Computed values

cubic MnAuNiIn (space group F-43m) by PBEsol → net spin moment 1.02 μB per atom
orthorhombic BaLu2V2O7 (space group Imm2) by r2SCAN → net spin moment 0.33 μB per atom